HfZrTiTe6 (P3m1), bismuth atom occupying a hafnium lattice site (Bi_Hf), site fraction 1/4 by HSE12s -> density of states within about 0.4 eV of the Fermi energy 0.240 states/eV per atom
Y2Sc4Ge3O2 (I4/mmm), neutral yttrium monovacancy (V_Y), cell size N_atoms = 33 by HSE06 -> density of states within about 0.4 eV of the Fermi energy 0.308 states/eV per atom
SrCd2Ge2 (I4/mmm), aluminum atom occupying a germanium lattice site (Al_Ge), site fraction 1/10 by LDA -> density of states within about 0.4 eV of the Fermi energy 0.321 states/eV per atom
Y4Zn3Al (Pmmm), neutral aluminum monovacancy (V_Al), cell size N_atoms = 32 by LDA -> density of states within about 0.4 eV of the Fermi energy 0.890 states/eV per atom
A15 V3Ir by rMS-RPBEl -> density of states within about 0.4 eV of the Fermi energy 0.749 states/eV per atom
TaMoCo5Pt (Amm2), zirconium atom occupying a tantalum lattice site (Zr_Ta), 16.7% Zr-doped by PBEsol -> density of states within about 0.4 eV of the Fermi energy 0.893 states/eV per atom, spin polarization near the Fermi level -7.78 %, total spin moment per cell 10.55 μB, maximum site-projected spin moment 0.526 μB
L12 VPt3, magnesium atom occupying a platinum lattice site (Mg_Pt), 8.33% Mg-doped by PBEsol -> density of states within about 0.4 eV of the Fermi energy 0.923 states/eV per atom, spin polarization near the Fermi level 74.60 %, total spin moment per cell 6.399 μB, maximum site-projected spin moment 1.578 μB
TiMo7 (P4/mmm), neutral molybdenum on the titanium site (Mo_Ti), cell size N_atoms = 32 by r2SCAN+D3(BJ)-ATM -> density of states within about 0.4 eV of the Fermi energy 0.496 states/eV per atom
Ta4Nb2C3 (P3m1) by HSE06 -> density of states within about 0.4 eV of the Fermi energy 0.222 states/eV per atom
PdPtSn (P31m), neutral tin monovacancy (V_Sn) (next to 3 Pd and 6 Pt), cell size N_atoms = 27 by PBEsol -> density of states within about 0.4 eV of the Fermi energy 0.459 states/eV per atom
Ca2Cu4AlGe3 (P-4m2) by HSE06 -> density of states within about 0.4 eV of the Fermi energy 0.322 states/eV per atom
Sc10Sb3Te3 (P-62m), bismuth atom occupying a scandium lattice site (Bi_Sc) (next to 3 Sb, 2 Sc and 3 Te), site fraction 1/20 by PBEsol -> density of states within about 0.4 eV of the Fermi energy 0.795 states/eV per atom
YScPd (P31m), tantalum atom occupying a scandium lattice site (Ta_Sc), site fraction 1/9 by MGGAC -> density of states within about 0.4 eV of the Fermi energy 0.930 states/eV per atom
ThCr2Si2-type LaCo2P2 (I4/mmm) by LDA -> density of states within about 0.4 eV of the Fermi energy 0.835 states/eV per atom
La2Pt4ZnGa3 (P-4m2), neutral Pt-on-La antisite, 30-atom cell by r2SCAN -> density of states within about 0.4 eV of the Fermi energy 0.541 states/eV per atom
Nb3Co4Ge4 (Immm) by HISS -> density of states within about 0.4 eV of the Fermi energy 0.344 states/eV per atom
Ir4Ni5 (I4/mmm) by LDA (VWN) -> density of states within about 0.4 eV of the Fermi energy 1.469 states/eV per atom
Ag3SbTe4 (C2/m), neutral silver on the tellurium site (Ag_Te) (next to 4 Ag and 2 Sb), cell size N_atoms = 24 by HSE06 -> density of states within about 0.4 eV of the Fermi energy 0.340 states/eV per atom
NaBa3Ta2O9 (P-3m1), neutral sodium on the barium site (Na_Ba) (site 1 of 2), cell size N_atoms = 30 by LDA -> density of states within about 0.4 eV of the Fermi energy 0.663 states/eV per atom
NiPtBi2O8 (P2/m), neutral O vacancy (next to 2 Bi and 1 Pt), 24-atom cell by r2SCAN+rVV10 -> density of states within about 0.4 eV of the Fermi energy 0.235 states/eV per atom, spin polarization near the Fermi level 1.96 %, total spin moment per cell 3.406 μB, maximum site-projected spin moment 1.590 μB
Ti3VN4 (Cmmm) by PBEsol -> density of states within about 0.4 eV of the Fermi energy 0.477 states/eV per atom
NbTi5Si6 (Immm), neutral titanium monovacancy (V_Ti) (site 2 of 3), cell size N_atoms = 24 by HSE06 -> density of states within about 0.4 eV of the Fermi energy 0.436 states/eV per atom
Nb8Ge (Fmmm), neutral niobium monovacancy (V_Nb) (next to 2 Ge and 12 Nb), cell size N_atoms = 36 by r2SCAN -> density of states within about 0.4 eV of the Fermi energy 0.929 states/eV per atom
Ta2CS2, V substituting for Ta in a sheet, 1 in 14 by r2SCAN+D3(BJ)-ATM -> density of states within about 0.4 eV of the Fermi energy 0.260 states/eV per atom